Relaxed structures from a DFT study of Ru at the Σ7 (321)[-111] symmetric tilt grain boundary in fcc Rh

They can include metastable forms and reference structures, such as a clean host or a free molecule. Learned potentials proposed many of the starting structures, and made any amorphous part.

A periodic cell (Rh143Ru), relaxed in r2SCAN with the first 24 atoms held:
144
Lattice="8.7772 -4.1051 0 2.1943 8.2103 0 0 0 24.8754" pbc="T T T"
Rh 4.859 -0.434 0.525
Rh 2.664 3.671 0.525
Rh 9.247 3.671 0.525
Rh 2.851 1.184 0.847
Rh 9.433 1.184 0.847
Rh 7.239 5.289 0.847
Rh 9.316 -1.677 1.377
Rh 7.122 2.428 1.377
Rh 4.928 6.534 1.377
Rh 0.515 -0.152 1.903
Rh 7.097 -0.152 1.903
Rh 4.903 3.953 1.903
Rh 3.806 -0.152 22.973
Rh 1.611 3.953 22.973
Rh 8.194 3.953 22.973
Rh 6.025 -1.676 23.498
Rh 3.831 2.429 23.498
Rh 10.413 2.429 23.498
Rh 8.336 -2.921 24.029
Rh 6.142 1.184 24.029
Rh 3.947 5.289 24.029
Rh 1.568 -0.434 24.351
Rh 8.15 -0.434 24.351
Rh 5.956 3.671 24.351
Rh 7.135 -2.772 2.425
Rh 4.941 1.334 2.424
Rh 2.747 5.438 2.425
Rh 4.927 -1.33 2.946
Rh 2.733 2.776 2.946
Rh 9.314 2.775 2.946
Rh 2.731 0.143 3.408
Rh 9.313 0.142 3.409
Rh 7.118 4.248 3.408
Rh 0.547 1.616 3.937
Rh 7.129 1.616 3.936
Rh 4.936 5.722 3.938
Rh 7.132 -1.025 4.443
Rh 4.937 3.081 4.442
Rh 2.743 7.187 4.439
Rh 4.938 0.438 4.966
Rh 2.744 4.541 4.967
Rh 9.327 4.542 4.966
Rh 4.938 -2.209 5.467
Rh 2.743 1.897 5.468
Rh 9.326 1.896 5.468
Rh 2.736 -0.739 5.952
Rh 9.317 -0.738 5.953
Rh 7.123 3.367 5.951
Rh 0.55 0.743 6.489
Rh 7.133 0.743 6.489
Rh 4.938 4.848 6.489
Rh 7.123 -1.892 6.972
Rh 4.928 2.213 6.974
Rh 2.737 6.32 6.965
Rh 4.926 -0.431 7.473
Rh 2.734 3.672 7.477
Rh 9.319 3.672 7.474
Rh 2.734 1.025 7.996
Rh 9.318 1.028 7.999
Rh 7.124 5.136 7.997
Rh 9.32 -1.611 8.506
Rh 7.124 2.493 8.505
Rh 4.93 6.598 8.505
Rh 0.557 -0.14 9.033
Rh 7.132 -0.136 9.027
Rh 4.945 3.966 9.028
Rh 7.135 -2.769 9.492
Rh 4.936 1.34 9.497
Rh 2.746 5.434 9.508
Rh 4.929 -1.324 10.012
Rh 2.722 2.784 10.038
Rh 9.313 2.777 10.013
Rh 2.772 0.152 10.538
Rh 7.16 4.26 10.535
Rh 9.365 0.161 10.552
Rh 0.549 1.68 11.06
Rh 7.14 1.678 11.062
Rh 4.931 5.771 11.073
Rh 7.016 -1.18 11.591
Rh 4.798 2.938 11.606
Rh 2.619 7.004 11.604
Rh 5.014 0.441 11.91
Ru 2.817 4.548 11.905
Rh 9.399 4.542 11.911
Rh 1.723 0.429 12.956
Rh 8.305 0.431 12.964
Rh 6.132 4.538 12.962
Rh 3.739 -1.185 13.284
Rh 1.555 2.929 13.266
Rh 8.13 2.917 13.289
Rh 6.053 -2.433 13.821
Rh 3.851 1.661 13.822
Rh 1.665 5.761 13.797
Rh 6.071 0.148 14.334
Rh 10.458 4.248 14.332
Rh 3.882 4.253 14.315
Rh 8.23 -1.333 14.868
Rh 6.035 2.769 14.863
Rh 3.84 6.876 14.862
Rh 1.656 1.326 15.38
Rh 8.243 1.322 15.386
Rh 6.047 5.431 15.382
Rh 3.854 -0.146 15.847
Rh 1.664 3.957 15.847
Rh 8.244 3.958 15.847
Rh 6.039 -1.616 16.374
Rh 3.843 2.487 16.371
Rh 10.428 2.486 16.373
Rh 8.229 -3.086 16.875
Rh 6.034 1.021 16.877
Rh 3.84 5.126 16.873
Rh 1.645 -0.44 17.402
Rh 8.229 -0.439 17.403
Rh 6.033 3.666 17.402
Rh 1.645 2.205 17.903
Rh 8.228 2.207 17.905
Rh 6.035 6.311 17.903
Rh 3.848 0.737 18.388
Rh 1.654 4.842 18.385
Rh 8.236 4.842 18.388
Rh 6.032 -0.743 18.925
Rh 3.837 3.362 18.923
Rh 10.419 3.362 18.925
Rh 8.234 -2.214 19.407
Rh 6.039 1.892 19.408
Rh 3.845 5.997 19.406
Rh 1.65 0.433 19.909
Rh 8.233 0.432 19.909
Rh 6.038 4.537 19.909
Rh 3.843 -1.027 20.433
Rh 1.649 3.078 20.434
Rh 8.231 3.077 20.434
Rh 6.034 -2.494 20.94
Rh 3.84 1.612 20.939
Rh 1.645 5.716 20.939
Rh 6.023 0.14 21.467
Rh 3.829 4.245 21.466
Rh 10.412 4.244 21.465
Rh 8.22 -1.332 21.929
Rh 6.025 2.774 21.929
Rh 3.831 6.879 21.928
Rh 1.65 1.331 22.45
Rh 8.233 1.331 22.45
Rh 6.038 5.437 22.449

A periodic cell (Rh143Ru), relaxed in r2SCAN with the first 24 atoms held:
144
Lattice="8.7772 -4.1051 0 2.1943 8.2103 0 0 0 24.8754" pbc="T T T"
Rh 4.859 -0.434 0.525
Rh 2.664 3.671 0.525
Rh 9.247 3.671 0.525
Rh 2.851 1.184 0.847
Rh 9.433 1.184 0.847
Rh 7.239 5.289 0.847
Rh 9.316 -1.677 1.377
Rh 7.122 2.428 1.377
Rh 4.928 6.534 1.377
Rh 0.515 -0.152 1.903
Rh 7.097 -0.152 1.903
Rh 4.903 3.953 1.903
Rh 3.806 -0.152 22.973
Rh 1.611 3.953 22.973
Rh 8.194 3.953 22.973
Rh 6.025 -1.676 23.498
Rh 3.831 2.429 23.498
Rh 10.413 2.429 23.498
Rh 8.336 -2.921 24.029
Rh 6.142 1.184 24.029
Rh 3.947 5.289 24.029
Rh 1.568 -0.434 24.351
Rh 8.15 -0.434 24.351
Rh 5.956 3.671 24.351
Rh 7.136 -2.773 2.425
Rh 4.942 1.334 2.423
Rh 2.747 5.438 2.425
Rh 4.929 -1.331 2.946
Rh 2.734 2.776 2.947
Rh 9.317 2.774 2.947
Rh 2.733 0.141 3.407
Rh 9.315 0.141 3.409
Rh 7.12 4.246 3.408
Rh 0.549 1.615 3.938
Rh 7.132 1.614 3.936
Rh 4.936 5.719 3.936
Rh 7.134 -1.026 4.442
Rh 4.938 3.079 4.443
Rh 2.745 7.186 4.439
Rh 4.939 0.435 4.964
Rh 2.746 4.541 4.969
Rh 9.33 4.54 4.967
Rh 4.94 -2.209 5.468
Rh 2.745 1.89 5.465
Rh 9.329 1.894 5.471
Rh 2.736 -0.741 5.952
Rh 9.322 -0.739 5.955
Rh 7.124 3.365 5.952
Rh 0.554 0.74 6.49
Rh 7.134 0.742 6.484
Rh 4.943 4.846 6.485
Rh 7.129 -1.893 6.973
Rh 4.931 2.213 6.972
Rh 2.74 6.312 6.986
Rh 4.937 -0.43 7.471
Rh 2.738 3.681 7.486
Rh 9.319 3.673 7.472
Rh 2.738 1.026 7.998
Rh 9.338 1.031 8.006
Rh 7.126 5.131 7.998
Rh 9.322 -1.612 8.5
Rh 7.136 2.489 8.502
Rh 4.924 6.59 8.508
Rh 0.56 -0.157 9.037
Rh 7.144 -0.14 9.031
Rh 4.931 3.974 9.032
Rh 7.14 -2.775 9.493
Rh 4.946 1.334 9.491
Ru 2.753 5.446 9.513
Rh 4.931 -1.329 10.009
Rh 2.736 2.783 10.003
Rh 9.331 2.766 10.012
Rh 2.775 0.153 10.54
Rh 9.37 0.158 10.531
Rh 7.155 4.261 10.538
Rh 4.944 5.78 11.045
Rh 0.555 1.68 11.057
Rh 7.142 1.678 11.057
Rh 7.009 -1.193 11.599
Rh 4.824 2.92 11.591
Rh 2.621 7.018 11.592
Rh 5.014 0.433 11.911
Rh 2.818 4.533 11.916
Rh 9.4 4.534 11.912
Rh 1.727 0.428 12.956
Rh 8.308 0.428 12.956
Rh 6.109 4.536 12.96
Rh 3.73 -1.189 13.281
Rh 1.531 2.912 13.278
Rh 8.115 2.915 13.282
Rh 6.041 -2.435 13.817
Rh 3.851 1.674 13.816
Rh 1.654 5.777 13.817
Rh 6.065 0.148 14.333
Rh 3.874 4.254 14.341
Rh 10.455 4.254 14.333
Rh 8.223 -1.334 14.862
Rh 6.029 2.769 14.863
Rh 3.835 6.877 14.861
Rh 1.654 1.328 15.38
Rh 8.237 1.327 15.38
Rh 6.042 5.433 15.382
Rh 3.851 -0.143 15.846
Rh 1.656 3.961 15.844
Rh 8.239 3.961 15.845
Rh 6.034 -1.616 16.372
Rh 3.84 2.49 16.373
Rh 10.423 2.49 16.371
Rh 8.226 -3.082 16.877
Rh 6.031 1.022 16.877
Rh 3.837 5.129 16.878
Rh 1.641 -0.437 17.401
Rh 8.225 -0.437 17.402
Rh 6.03 3.668 17.402
Rh 1.641 2.208 17.903
Rh 8.224 2.208 17.903
Rh 6.03 6.314 17.904
Rh 3.844 0.739 18.387
Rh 1.65 4.844 18.387
Rh 8.233 4.843 18.387
Rh 6.028 -0.742 18.924
Rh 3.834 3.363 18.924
Rh 10.417 3.363 18.924
Rh 8.231 -2.212 19.408
Rh 6.037 1.893 19.407
Rh 3.842 5.998 19.407
Rh 1.648 0.433 19.909
Rh 8.231 0.433 19.909
Rh 6.037 4.538 19.909
Rh 3.841 -1.027 20.434
Rh 1.647 3.078 20.434
Rh 8.23 3.078 20.433
Rh 6.032 -2.493 20.939
Rh 3.838 1.612 20.939
Rh 1.644 5.717 20.939
Rh 6.022 0.14 21.466
Rh 3.827 4.245 21.466
Rh 10.41 4.245 21.466
Rh 8.218 -1.331 21.929
Rh 6.024 2.774 21.929
Rh 3.83 6.879 21.929
Rh 1.649 1.331 22.45
Rh 8.232 1.331 22.449
Rh 6.037 5.436 22.45

A periodic cell (Rh143Ru), relaxed in r2SCAN with the first 24 atoms held:
144
Lattice="8.7772 -4.1051 0 2.1943 8.2103 0 0 0 24.8754" pbc="T T T"
Rh 4.859 -0.434 0.525
Rh 2.664 3.671 0.525
Rh 9.247 3.671 0.525
Rh 2.851 1.184 0.847
Rh 9.433 1.184 0.847
Rh 7.239 5.289 0.847
Rh 9.316 -1.677 1.377
Rh 7.122 2.428 1.377
Rh 4.928 6.534 1.377
Rh 0.515 -0.152 1.903
Rh 7.097 -0.152 1.903
Rh 4.903 3.953 1.903
Rh 3.806 -0.152 22.973
Rh 1.611 3.953 22.973
Rh 8.194 3.953 22.973
Rh 6.025 -1.676 23.498
Rh 3.831 2.429 23.498
Rh 10.413 2.429 23.498
Rh 8.336 -2.921 24.029
Rh 6.142 1.184 24.029
Rh 3.947 5.289 24.029
Rh 1.568 -0.434 24.351
Rh 8.15 -0.434 24.351
Rh 5.956 3.671 24.351
Rh 7.136 -2.772 2.424
Rh 4.943 1.333 2.424
Rh 2.748 5.439 2.423
Rh 4.929 -1.331 2.947
Rh 2.736 2.775 2.946
Rh 9.319 2.775 2.947
Rh 2.733 0.142 3.41
Rh 9.316 0.142 3.408
Rh 7.122 4.246 3.408
Rh 0.551 1.616 3.934
Rh 7.135 1.615 3.937
Rh 4.94 5.72 3.936
Rh 7.137 -1.026 4.442
Rh 4.942 3.079 4.441
Rh 2.747 7.184 4.443
Rh 4.945 0.434 4.966
Rh 2.749 4.541 4.966
Rh 9.332 4.541 4.966
Rh 4.944 -2.211 5.467
Rh 2.751 1.893 5.465
Rh 9.333 1.895 5.469
Rh 2.74 -0.741 5.951
Rh 9.324 -0.74 5.952
Rh 7.13 3.365 5.952
Rh 0.557 0.743 6.484
Rh 7.142 0.741 6.49
Rh 4.946 4.845 6.488
Rh 7.132 -1.894 6.972
Rh 4.935 2.21 6.971
Rh 2.743 6.316 6.976
Rh 4.937 -0.435 7.473
Rh 2.743 3.667 7.471
Rh 9.327 3.67 7.476
Rh 2.743 1.026 7.996
Rh 9.33 1.027 7.999
Rh 7.134 5.131 7.998
Rh 9.329 -1.611 8.501
Rh 7.138 2.492 8.502
Rh 4.944 6.597 8.499
Rh 0.566 -0.136 9.046
Rh 7.147 -0.139 9.033
Rh 4.954 3.965 9.03
Rh 7.143 -2.771 9.493
Rh 4.95 1.334 9.49
Rh 2.764 5.456 9.505
Rh 4.934 -1.332 10.015
Rh 2.744 2.777 10.009
Rh 9.35 2.775 10.031
Rh 2.769 0.152 10.541
Rh 9.361 0.156 10.544
Rh 7.177 4.256 10.539
Rh 0.56 1.688 11.051
Rh 7.148 1.68 11.056
Rh 4.948 5.792 11.059
Rh 7.023 -1.187 11.595
Rh 4.834 2.92 11.587
Ru 2.631 6.992 11.603
Rh 5.019 0.434 11.91
Rh 2.825 4.539 11.917
Rh 9.422 4.532 11.915
Rh 1.695 0.413 12.951
Rh 8.297 0.436 12.965
Rh 6.106 4.542 12.96
Rh 3.728 -1.178 13.284
Rh 1.524 2.919 13.281
Rh 8.11 2.927 13.284
Rh 6.041 -2.431 13.811
Rh 3.839 1.671 13.806
Rh 1.649 5.794 13.796
Rh 6.057 0.15 14.336
Rh 3.862 4.254 14.338
Rh 10.443 4.257 14.342
Rh 8.216 -1.329 14.867
Rh 6.02 2.772 14.858
Rh 3.828 6.875 14.864
Rh 1.646 1.329 15.374
Rh 8.23 1.331 15.383
Rh 6.035 5.435 15.382
Rh 3.842 -0.142 15.845
Rh 1.649 3.962 15.845
Rh 8.228 3.963 15.846
Rh 6.028 -1.614 16.373
Rh 3.832 2.489 16.369
Rh 10.415 2.489 16.37
Rh 8.219 -3.081 16.878
Rh 6.024 1.025 16.877
Rh 3.83 5.127 16.878
Rh 1.635 -0.436 17.4
Rh 8.218 -0.434 17.402
Rh 6.023 3.669 17.402
Rh 1.635 2.208 17.904
Rh 8.219 2.21 17.904
Rh 6.024 6.315 17.903
Rh 3.84 0.74 18.386
Rh 1.645 4.845 18.387
Rh 8.227 4.845 18.387
Rh 6.023 -0.741 18.924
Rh 3.829 3.363 18.923
Rh 10.412 3.364 18.923
Rh 8.227 -2.211 19.408
Rh 6.032 1.894 19.407
Rh 3.838 5.999 19.408
Rh 1.644 0.435 19.908
Rh 8.227 0.434 19.909
Rh 6.032 4.539 19.909
Rh 3.838 -1.026 20.433
Rh 1.643 3.079 20.434
Rh 8.227 3.079 20.434
Rh 6.029 -2.492 20.939
Rh 3.835 1.613 20.939
Rh 1.641 5.718 20.939
Rh 6.02 0.141 21.466
Rh 3.825 4.246 21.466
Rh 10.408 4.246 21.465
Rh 8.216 -1.331 21.929
Rh 6.022 2.775 21.929
Rh 3.828 6.88 21.928
Rh 1.648 1.331 22.449
Rh 8.23 1.332 22.45
Rh 6.036 5.437 22.45

A periodic cell (Rh143Ru), relaxed in r2SCAN with the first 24 atoms held:
144
Lattice="8.7772 -4.1051 0 2.1943 8.2103 0 0 0 24.8754" pbc="T T T"
Rh 4.859 -0.434 0.525
Rh 2.664 3.671 0.525
Rh 9.247 3.671 0.525
Rh 2.851 1.184 0.847
Rh 9.433 1.184 0.847
Rh 7.239 5.289 0.847
Rh 9.316 -1.677 1.377
Rh 7.122 2.428 1.377
Rh 4.928 6.534 1.377
Rh 0.515 -0.152 1.903
Rh 7.097 -0.152 1.903
Rh 4.903 3.953 1.903
Rh 3.806 -0.152 22.973
Rh 1.611 3.953 22.973
Rh 8.194 3.953 22.973
Rh 6.025 -1.676 23.498
Rh 3.831 2.429 23.498
Rh 10.413 2.429 23.498
Rh 8.336 -2.921 24.029
Rh 6.142 1.184 24.029
Rh 3.947 5.289 24.029
Rh 1.568 -0.434 24.351
Rh 8.15 -0.434 24.351
Rh 5.956 3.671 24.351
Rh 7.135 -2.773 2.426
Rh 4.941 1.333 2.424
Rh 2.746 5.439 2.427
Rh 4.927 -1.331 2.947
Rh 2.732 2.774 2.947
Rh 9.315 2.776 2.943
Rh 2.729 0.141 3.409
Rh 9.312 0.14 3.41
Rh 7.118 4.246 3.409
Rh 0.546 1.615 3.939
Rh 7.13 1.614 3.937
Rh 4.936 5.719 3.936
Rh 7.131 -1.026 4.444
Rh 4.937 3.079 4.442
Rh 2.743 7.181 4.441
Rh 4.938 0.436 4.965
Rh 2.742 4.54 4.968
Rh 9.328 4.539 4.969
Rh 4.938 -2.211 5.468
Rh 2.742 1.895 5.47
Rh 9.325 1.895 5.463
Rh 2.732 -0.74 5.952
Rh 9.316 -0.741 5.956
Rh 7.123 3.363 5.952
Rh 0.549 0.737 6.488
Rh 7.133 0.74 6.492
Rh 4.938 4.848 6.49
Rh 7.126 -1.896 6.973
Rh 4.928 2.211 6.973
Rh 2.733 6.315 6.975
Rh 4.928 -0.434 7.469
Rh 2.737 3.67 7.47
Rh 9.317 3.667 7.477
Rh 2.734 1.029 7.999
Rh 9.314 1.023 8.018
Rh 7.124 5.132 7.998
Rh 9.315 -1.602 8.526
Rh 7.122 2.494 8.503
Rh 4.935 6.601 8.502
Rh 0.552 -0.141 9.034
Rh 7.145 -0.141 9.042
Rh 4.94 3.965 9.033
Rh 7.13 -2.774 9.491
Rh 4.949 1.327 9.493
Rh 2.728 5.432 9.498
Rh 4.925 -1.331 10.011
Rh 2.722 2.78 10.015
Rh 9.313 2.759 10.031
Ru 9.374 0.139 10.51
Rh 2.769 0.155 10.534
Rh 7.16 4.256 10.536
Rh 0.556 1.692 11.071
Rh 7.144 1.671 11.059
Rh 4.939 5.783 11.058
Rh 7.022 -1.177 11.581
Rh 4.815 2.92 11.594
Rh 2.628 7.026 11.601
Rh 5.009 0.433 11.91
Rh 2.812 4.542 11.913
Rh 9.404 4.541 11.911
Rh 8.331 0.433 12.945
Rh 1.731 0.427 12.963
Rh 6.116 4.533 12.958
Rh 3.735 -1.192 13.281
Rh 1.541 2.912 13.283
Rh 8.124 2.917 13.282
Rh 6.048 -2.434 13.818
Rh 3.856 1.671 13.818
Rh 1.661 5.783 13.821
Rh 6.075 0.15 14.326
Rh 3.875 4.254 14.335
Rh 10.46 4.257 14.334
Rh 8.229 -1.33 14.857
Rh 6.035 2.771 14.862
Rh 3.843 6.877 14.864
Rh 1.66 1.329 15.383
Rh 8.243 1.327 15.38
Rh 6.048 5.432 15.382
Rh 3.857 -0.144 15.845
Rh 1.661 3.962 15.846
Rh 8.244 3.961 15.845
Rh 6.04 -1.613 16.37
Rh 3.845 2.49 16.373
Rh 10.428 2.491 16.372
Rh 8.23 -3.08 16.876
Rh 6.036 1.024 16.874
Rh 3.841 5.128 16.877
Rh 1.647 -0.436 17.402
Rh 8.228 -0.436 17.401
Rh 6.034 3.669 17.402
Rh 1.645 2.209 17.904
Rh 8.228 2.21 17.902
Rh 6.034 6.314 17.903
Rh 3.848 0.739 18.387
Rh 1.653 4.845 18.387
Rh 8.237 4.845 18.386
Rh 6.031 -0.741 18.924
Rh 3.837 3.363 18.925
Rh 10.42 3.364 18.924
Rh 8.234 -2.211 19.407
Rh 6.04 1.893 19.407
Rh 3.846 5.998 19.407
Rh 1.651 0.434 19.909
Rh 8.233 0.434 19.908
Rh 6.039 4.539 19.909
Rh 3.844 -1.026 20.433
Rh 1.649 3.079 20.434
Rh 8.232 3.079 20.432
Rh 6.034 -2.493 20.939
Rh 3.84 1.612 20.939
Rh 1.646 5.718 20.938
Rh 6.023 0.14 21.466
Rh 3.829 4.245 21.466
Rh 10.412 4.246 21.466
Rh 8.22 -1.331 21.928
Rh 6.026 2.774 21.928
Rh 3.831 6.879 21.928
Rh 1.65 1.332 22.45
Rh 8.233 1.332 22.449
Rh 6.038 5.436 22.45

A periodic cell (Rh143Ru), relaxed in r2SCAN with the first 24 atoms held:
144
Lattice="8.7772 -4.1051 0 2.1943 8.2103 0 0 0 24.8754" pbc="T T T"
Rh 4.859 -0.434 0.525
Rh 2.664 3.671 0.525
Rh 9.247 3.671 0.525
Rh 2.851 1.184 0.847
Rh 9.433 1.184 0.847
Rh 7.239 5.289 0.847
Rh 9.316 -1.677 1.377
Rh 7.122 2.428 1.377
Rh 4.928 6.534 1.377
Rh 0.515 -0.152 1.903
Rh 7.097 -0.152 1.903
Rh 4.903 3.953 1.903
Rh 3.806 -0.152 22.973
Rh 1.611 3.953 22.973
Rh 8.194 3.953 22.973
Rh 6.025 -1.676 23.498
Rh 3.831 2.429 23.498
Rh 10.413 2.429 23.498
Rh 8.336 -2.921 24.029
Rh 6.142 1.184 24.029
Rh 3.947 5.289 24.029
Rh 1.568 -0.434 24.351
Rh 8.15 -0.434 24.351
Rh 5.956 3.671 24.351
Rh 7.135 -2.773 2.425
Rh 4.942 1.332 2.425
Rh 2.747 5.437 2.424
Rh 4.928 -1.331 2.947
Rh 2.734 2.774 2.947
Rh 9.32 2.772 2.946
Rh 2.731 0.141 3.408
Rh 9.313 0.14 3.409
Rh 7.12 4.245 3.409
Rh 0.547 1.613 3.937
Rh 7.133 1.615 3.931
Rh 4.938 5.719 3.937
Rh 7.133 -1.026 4.444
Rh 4.939 3.077 4.443
Rh 2.743 7.183 4.441
Rh 4.94 0.435 4.967
Rh 2.746 4.54 4.968
Rh 9.327 4.535 4.964
Rh 4.941 -2.212 5.468
Rh 2.745 1.894 5.469
Rh 9.327 1.893 5.47
Rh 2.735 -0.741 5.947
Rh 9.321 -0.742 5.948
Rh 7.125 3.361 5.952
Rh 0.551 0.74 6.489
Rh 7.136 0.735 6.503
Rh 4.942 4.845 6.49
Rh 7.125 -1.887 6.98
Rh 4.929 2.211 6.973
Rh 2.743 6.319 6.97
Rh 4.945 -0.434 7.478
Rh 2.735 3.669 7.475
Rh 9.319 3.668 7.475
Rh 2.744 1.022 7.997
Rh 9.312 1.02 8.004
Rh 7.124 5.131 7.996
Rh 9.31 -1.608 8.504
Rh 7.13 2.478 8.507
Rh 4.936 6.597 8.502
Rh 0.556 -0.14 9.03
Ru 7.14 -0.141 9.016
Rh 4.946 3.962 9.032
Rh 7.135 -2.762 9.486
Rh 4.956 1.317 9.491
Rh 2.747 5.436 9.492
Rh 4.94 -1.327 10.004
Rh 2.73 2.777 10.011
Rh 9.319 2.771 10.023
Rh 9.34 0.146 10.529
Rh 2.775 0.151 10.535
Rh 7.163 4.256 10.536
Rh 7.134 1.659 11.046
Rh 0.564 1.674 11.063
Rh 4.943 5.778 11.062
Rh 7.047 -1.159 11.563
Rh 4.823 2.914 11.591
Rh 2.63 7.027 11.592
Rh 5.014 0.426 11.918
Rh 2.822 4.538 11.915
Rh 9.403 4.551 11.909
Rh 1.73 0.43 12.963
Rh 8.314 0.437 12.967
Rh 6.115 4.532 12.958
Rh 3.729 -1.193 13.282
Rh 1.539 2.918 13.282
Rh 8.13 2.926 13.285
Rh 6.043 -2.432 13.815
Rh 3.852 1.675 13.818
Rh 1.659 5.782 13.818
Rh 6.07 0.151 14.335
Rh 3.874 4.254 14.337
Rh 10.457 4.258 14.333
Rh 8.225 -1.332 14.861
Rh 6.034 2.772 14.861
Rh 3.838 6.878 14.864
Rh 1.656 1.33 15.383
Rh 8.24 1.33 15.385
Rh 6.044 5.433 15.383
Rh 3.853 -0.143 15.846
Rh 1.659 3.963 15.846
Rh 8.242 3.964 15.846
Rh 6.037 -1.614 16.371
Rh 3.843 2.491 16.373
Rh 10.425 2.492 16.373
Rh 8.228 -3.08 16.877
Rh 6.033 1.025 16.877
Rh 3.839 5.129 16.878
Rh 1.644 -0.435 17.403
Rh 8.226 -0.435 17.403
Rh 6.032 3.67 17.403
Rh 1.643 2.21 17.904
Rh 8.226 2.211 17.904
Rh 6.032 6.315 17.904
Rh 3.846 0.74 18.388
Rh 1.651 4.845 18.388
Rh 8.235 4.845 18.387
Rh 6.03 -0.741 18.924
Rh 3.835 3.364 18.925
Rh 10.418 3.364 18.925
Rh 8.232 -2.211 19.408
Rh 6.038 1.894 19.408
Rh 3.844 5.999 19.408
Rh 1.649 0.434 19.91
Rh 8.232 0.434 19.91
Rh 6.038 4.539 19.91
Rh 3.842 -1.026 20.434
Rh 1.648 3.079 20.434
Rh 8.231 3.079 20.434
Rh 6.033 -2.492 20.939
Rh 3.839 1.613 20.939
Rh 1.645 5.718 20.939
Rh 6.022 0.141 21.466
Rh 3.828 4.246 21.467
Rh 10.411 4.246 21.467
Rh 8.219 -1.331 21.929
Rh 6.025 2.774 21.929
Rh 3.83 6.88 21.929
Rh 8.232 1.331 22.449
Rh 6.038 5.437 22.45
Rh 1.649 1.332 22.45

A periodic cell (Rh143Ru), relaxed in r2SCAN with the first 24 atoms held:
144
Lattice="8.7772 -4.1051 0 2.1943 8.2103 0 0 0 24.8754" pbc="T T T"
Rh 4.859 -0.434 0.525
Rh 2.664 3.671 0.525
Rh 9.247 3.671 0.525
Rh 2.851 1.184 0.847
Rh 9.433 1.184 0.847
Rh 7.239 5.289 0.847
Rh 9.316 -1.677 1.377
Rh 7.122 2.428 1.377
Rh 4.928 6.534 1.377
Rh 0.515 -0.152 1.903
Rh 7.097 -0.152 1.903
Rh 4.903 3.953 1.903
Rh 3.806 -0.152 22.973
Rh 1.611 3.953 22.973
Rh 8.194 3.953 22.973
Rh 6.025 -1.676 23.498
Rh 3.831 2.429 23.498
Rh 10.413 2.429 23.498
Rh 8.336 -2.921 24.029
Rh 6.142 1.184 24.029
Rh 3.947 5.289 24.029
Rh 1.568 -0.434 24.351
Rh 8.15 -0.434 24.351
Rh 5.956 3.671 24.351
Rh 7.137 -2.773 2.425
Rh 4.942 1.332 2.425
Rh 2.747 5.439 2.419
Rh 4.929 -1.331 2.947
Rh 2.735 2.774 2.948
Rh 9.318 2.773 2.947
Rh 2.732 0.141 3.409
Rh 9.316 0.14 3.41
Rh 7.121 4.245 3.408
Rh 0.55 1.614 3.937
Rh 7.132 1.613 3.937
Rh 4.938 5.717 3.937
Rh 7.135 -1.027 4.442
Rh 4.938 3.078 4.444
Rh 2.745 7.181 4.443
Rh 4.941 0.434 4.967
Rh 2.747 4.541 4.963
Rh 9.33 4.539 4.966
Rh 4.939 -2.213 5.466
Rh 2.747 1.896 5.47
Rh 9.331 1.892 5.468
Rh 2.737 -0.744 5.947
Rh 9.322 -0.742 5.954
Rh 7.125 3.364 5.952
Rh 0.555 0.739 6.489
Rh 7.138 0.74 6.49
Rh 4.942 4.844 6.49
Rh 7.126 -1.895 6.968
Rh 4.938 2.207 6.97
Rh 2.741 6.313 6.972
Rh 4.933 -0.436 7.473
Rh 2.743 3.659 7.5
Rh 9.323 3.669 7.474
Rh 2.739 1.032 8.005
Rh 9.322 1.029 7.996
Rh 7.135 5.136 7.996
Rh 9.339 -1.614 8.513
Rh 7.129 2.492 8.506
Rh 4.938 6.6 8.503
Rh 0.558 -0.141 9.031
Rh 7.149 -0.144 9.029
Rh 4.942 3.962 9.038
Rh 7.145 -2.774 9.491
Rh 4.933 1.337 9.494
Rh 2.755 5.429 9.495
Rh 4.934 -1.33 10.01
Ru 2.738 2.794 9.999
Rh 9.319 2.772 10.014
Rh 9.369 0.147 10.534
Rh 2.774 0.172 10.538
Rh 7.164 4.259 10.536
Rh 0.578 1.685 11.059
Rh 7.134 1.682 11.062
Rh 4.952 5.782 11.06
Rh 7.025 -1.19 11.589
Rh 4.807 2.902 11.587
Rh 2.635 7.028 11.587
Rh 5.018 0.423 11.914
Rh 2.833 4.535 11.911
Rh 9.408 4.533 11.913
Rh 1.725 0.428 12.967
Rh 8.309 0.431 12.957
Rh 6.107 4.533 12.957
Rh 3.727 -1.19 13.282
Rh 1.54 2.919 13.285
Rh 8.116 2.918 13.281
Rh 6.042 -2.435 13.812
Rh 3.85 1.669 13.818
Rh 1.653 5.78 13.812
Rh 6.066 0.148 14.335
Rh 3.868 4.253 14.336
Rh 10.453 4.254 14.338
Rh 8.223 -1.334 14.86
Rh 6.027 2.771 14.862
Rh 3.833 6.874 14.863
Rh 1.652 1.328 15.384
Rh 8.233 1.328 15.38
Rh 6.041 5.431 15.381
Rh 3.85 -0.145 15.847
Rh 1.654 3.962 15.846
Rh 8.238 3.961 15.845
Rh 6.033 -1.616 16.371
Rh 3.839 2.489 16.373
Rh 10.421 2.489 16.372
Rh 8.224 -3.082 16.877
Rh 6.03 1.023 16.877
Rh 3.836 5.127 16.878
Rh 1.641 -0.437 17.402
Rh 8.223 -0.437 17.401
Rh 6.029 3.668 17.402
Rh 1.64 2.209 17.904
Rh 8.223 2.208 17.903
Rh 6.029 6.313 17.903
Rh 3.844 0.738 18.388
Rh 1.649 4.844 18.387
Rh 8.232 4.844 18.387
Rh 6.028 -0.743 18.924
Rh 3.833 3.363 18.925
Rh 10.416 3.363 18.924
Rh 8.23 -2.212 19.408
Rh 6.036 1.893 19.408
Rh 3.842 5.998 19.408
Rh 1.647 0.433 19.91
Rh 8.23 0.433 19.909
Rh 6.036 4.538 19.91
Rh 3.841 -1.027 20.434
Rh 1.646 3.079 20.434
Rh 8.229 3.078 20.434
Rh 6.032 -2.493 20.939
Rh 3.838 1.612 20.939
Rh 1.643 5.717 20.939
Rh 6.022 0.14 21.466
Rh 3.827 4.245 21.467
Rh 10.41 4.245 21.466
Rh 8.218 -1.331 21.929
Rh 6.024 2.774 21.929
Rh 3.829 6.879 21.929
Rh 1.649 1.331 22.45
Rh 8.231 1.331 22.449
Rh 6.037 5.436 22.45
